[DFT-r2SCAN] YCO3F (P-62m): average Bader volume of Y = 12.0 Å³, average Bader volume of C = 2.8 Å³, average Bader volume of O = 12.8 Å³, average Bader volume of F = 11.7 Å³
[r2SCAN shifted to the HSE06 gap + SOC] SnMg2Tl3Cl9 (P-3m1): no(589 nm) = 2.03, real part of the refractive index for E ∥ c at 589 nm = 2.04
[DFT-r2SCAN] Cs2Tl2IrO4 (C2/m): TN = 67 K, magnetic ordering temperature in the mean-field approximation = 95 K, Curie–Weiss θ = -77 K, bandwidth of spin-wave excitations = 20 meV, speed of the fastest magnons = 15 km s⁻¹, velocity of the slowest spin waves = 5.6 km s⁻¹
[DFT-r2SCAN] Os2YbLaSi2 (P4mm): ρλ along the worst axis = 22.3 ×10⁻¹⁶ Ω m²
[r2SCAN shifted to the HSE06 gap] Rb2BaOs2O7 (I4/mmm): no(589 nm) = 3.26, real part of the refractive index for E ∥ c at 589 nm = 2.63
[DFT-r2SCAN] InAu6Hf (C2/m): average Bader volume of Hf = 12.7 Å³, average Bader volume of Au = 19.5 Å³, average Bader volume of In = 15.8 Å³
[r2SCAN+U] TlCuS2O8 (P-3): formation energy = -1.3 eV per atom
[DFT-r2SCAN] Zn8Cu3Zr3 (Immm): spectral width of the hyperbolic regime = 0.00 eV, ⟨ε2^inter⟩ (800–2500 nm) = 42
[r2SCAN+rVV10] Sn2Au3Sb2 (C2/m): per-atom electron population of the occupied Au(5d) states = 9.6, occupied Au 5d band center relative to the Fermi level = -5.22 eV, per-atom electron population of the occupied Sn(5s) states = 1.8, occupied Sn 5s band center relative to the Fermi level = -7.00 eV, per-atom electron population of the occupied Sn(5p) states = 2.5, occupied Sn 5p band center relative to the Fermi level = -3.37 eV
[r2SCAN+rVV10] Ra2TeF2 (I4/mmm): CBM effective mass = 0.70 m0
[DFT-r2SCAN] YMn2Ge2 (I4/mmm): shear modulus = 51.3 GPa, Young modulus = 128 GPa, ν = 0.25, calculated density = 6.31 g/cm³, bulk modulus = 84.7 GPa, universal anisotropy index A^U = 0.01 [experiment: density = 6.63 g/cm³ (ThCr2Si2 type, powder, 293 K, from lattice constants, neutron diffraction)]
[r2SCAN+U] VBeF5 (C2/c): calculated smallest direct gap = 1.68 eV
[r2SCAN+rVV10] La2PTe (R-3m): N(EF) with SOC = 0.44 per eV per atom
[DFT-r2SCAN] ScIrPtIn (I-4m2): per-atom electron population of the occupied In(5s) states = 1.2, occupied In 5s band center relative to the Fermi level = -6.80 eV, per-atom electron population of the occupied In(5p) states = 2.3, occupied In 5p band center relative to the Fermi level = -3.88 eV
[DFT-r2SCAN] Ho2CF2 (P-3m1): ab-plane hole mass = 1.6 m0, effective hole mass along the crystallographic c axis = 16 m0
[DFT-r2SCAN] Zn2Mg2Ba (C2/m): shear modulus = 14.7 GPa, Young modulus = 37.5 GPa, ν = 0.28, calculated density = 3.85 g/cm³, bulk modulus = 27.3 GPa, universal anisotropy index A^U = 1.8